Calculated properties

When an isolated sheet of cobalt bromide CoBr2 is calculated with hybrid DFT (HSE06), the ionization energy is 7.11 eV.
When the calcium gallium nitride Ca6GaN5 (P6_3/mcm, No. 193) is calculated with DFT (PBE), the energy of formation is -0.78 eV/atom.